First-principles data

Within rev-vdW-DF2, an adsorbed Co5 cluster on otherwise adsorbate-free wurtzite ZnO(10-10) (unreacted with the surface) (remark: the same calculation in r2SCAN+rVV10 missed its lab check; rests on an intact structure that is metastable against reacting with the surface) is found to have an energy of the heaped or upright form less the flat-lying form of -0.38 eV. a 3-atom bismuth cluster supported on monolayer SnS2 in the 1T phase (unreacted with the surface) was studied in rev-vdW-DF2 (remark: the same calculation in r2SCAN+rVV10 missed its lab check), where its energy of the heaped or upright form less the flat-lying form equals 0.91 eV. Within r²SCAN+rVV10, Ta_5 cluster on monolayer MoSe2 (unreacted with the surface) (remark: this method missed its lab check; a larger cell may hold a lower, longer shape; rests on an intact structure that is metastable against reacting with the surface; the flat form isn't level) is found to have an energy of the heaped or upright form less the flat-lying form of -1.84 eV. Within HSE06+D3(BJ)//r²SCAN+rVV10, a 4-atom Bi cluster on bare MgO(100) (unreacted with the surface) (remark: the same calculation in r2SCAN+rVV10 missed its lab check) is found to have an energy of the heaped or upright form less the flat-lying form of -1.35 eV. 4-atom Nb cluster supported on α-cristobalite SiO2(101) with a single-silanol density of 4.9 nm⁻² (unreacted with the surface) was studied in DFT (PBEsol) (remark: the same calculation in r2SCAN+rVV10 missed its lab check; may include a change of the surface itself; rests on an intact structure that is metastable against reacting with the surface; a lower structure may have been missed; the heaped form may be barely stable, or a saddle), where its energy of the heaped or upright form less the flat-lying form equals 0.49 eV. a 6-atom Nb cluster on bare GaAs(110) (unreacted with the surface) was studied in DFT (PBEsol) (remark: the same calculation in r2SCAN+rVV10 missed its lab check; an atom lies within the surface; a larger cell may hold a lower, longer shape; rests on an intact structure that is metastable against reacting with the surface; the flat form isn't level), where its energy of the heaped or upright form less the flat-lying form equals -1.80 eV. Within r²SCAN+rVV10, Sn_4 on one layer of hexagonal BN (h-BN) (unreacted with the surface) (remark: this method missed its lab check) is found to have an energy of the heaped or upright form less the flat-lying form of 0.39 eV. a 2-atom Mn cluster on H-terminated Ru(0001), H in fcc sites at full monolayer coverage (unreacted with the surface) was studied in r²SCAN+rVV10 (remark: this method missed its lab check; rests on an intact structure that is metastable against reacting with the surface), where its energy of the heaped or upright form less the flat-lying form equals 1.59 eV. a 6-atom Pt cluster on θ-TaN(0001), with a full layer of NH in the places of the next N (unreacted with the surface) was studied in DFT (PBEsol) (remark: the same calculation in r2SCAN+rVV10 missed its lab check; a lower flat form between the capping groups may have been missed; a larger cell may hold a lower, longer shape; rests on an intact structure that is metastable against reacting with the surface; an idealized termination), where its energy of the heaped or upright form less the flat-lying form equals -0.82 eV. a supported Mo_4 cluster on bare m-ZrO2(-111) (unreacted with the surface) was studied in DFT (PBEsol) (remark: the same calculation in r2SCAN+rVV10 missed its lab check), where its energy of the heaped or upright form less the flat-lying form equals 0.29 eV. Within rev-vdW-DF2, W_5 on clean rutile TiO2(110) (unreacted with the surface) (remark: the same calculation in r2SCAN+rVV10 missed its lab check; depends on the slab's thickness; the flat form isn't level) is found to have an energy of the heaped or upright form less the flat-lying form of -1.86 eV. a supported Ti_6 cluster on bare m-HfO2(-111) (unreacted with the surface) was studied in HSE06+D3(BJ)//r²SCAN+rVV10 (remark: the same calculation in r2SCAN+rVV10 missed its lab check; rests on an intact structure that is metastable against reacting with the surface; the flat form isn't level), where its energy of the heaped or upright form less the flat-lying form equals -0.65 eV. Within r²SCAN+rVV10, a 5-atom Ru cluster on monolayer MoTe2 (unreacted with the surface) (remark: this method missed its lab check; rests on an intact structure that is metastable against reacting with the surface; the flat form isn't level) is found to have an energy of the heaped or upright form less the flat-lying form of -0.99 eV. Within r²SCAN+rVV10, Zn_4 cluster adsorbed on Cu(111) (unreacted with the surface) (remark: this method missed its lab check; a larger cell may hold a lower, longer shape) is found to have an energy of the heaped or upright form less the flat-lying form of 0.35 eV. Within DFT (PBEsol), Zn_4 on TiN(111):NH, with NH in all sites of the next N layer (unreacted with the surface) (remark: the same calculation in r2SCAN+rVV10 missed its lab check; an idealized termination) is found to have an energy of the heaped or upright form less the flat-lying form of -0.77 eV. a 4-atom Sn cluster on bare WC(0001), ending in W (unreacted with the surface) was studied in RPBE (remark: the same calculation in r2SCAN+rVV10 missed its lab check; a larger cell may hold a lower, longer shape), where its energy of the heaped or upright form less the flat-lying form equals 1.28 eV. Bi_5 cluster adsorbed on Pt(111) (unreacted with the surface) was studied in r²SCAN+rVV10 (remark: this method missed its lab check; a larger cell may hold a lower, longer shape; the program warned about an electronic state), where its energy of the heaped or upright form less the flat-lying form equals 2.47 eV. Within RPBE, 6-atom Nb cluster on the unpassivated (001) surface of β-Mo2N-type tetragonal W2N (unreacted with the surface) (remark: the same calculation in r2SCAN+rVV10 missed its lab check; a larger cell may hold a lower, longer shape; rests on an intact structure that is metastable against reacting with the surface; the surface is metastable, as it has a lower form) is found to have an energy of the heaped or upright form less the flat-lying form of 0.44 eV. Within HSE06+D3(BJ)//r²SCAN+rVV10, a 6-atom Mn cluster on bare Si(100), with buckled dimers (p(2×2)) (unreacted with the surface) (remark: the same calculation in r2SCAN+rVV10 missed its lab check; an atom lies within the surface; the program warned about an electronic state; the flat form isn't level) is found to have an energy of the heaped or upright form less the flat-lying form of 0.78 eV. Within r²SCAN+rVV10, a 5-atom indium nucleus on the clean TaC(100) surface (unreacted with the surface) (remark: this method missed its lab check) is found to have an energy of the heaped or upright form less the flat-lying form of 0.33 eV. Within DFT (PBEsol), a 6-atom Re cluster on β-Si3N4(10-10) with 4.5 NH2 and 4.5 NH per nm² (unreacted with the surface) (remark: the same calculation in r2SCAN+rVV10 missed its lab check; may include a change of the surface itself) is found to have an energy of the heaped or upright form less the flat-lying form of -4.95 eV.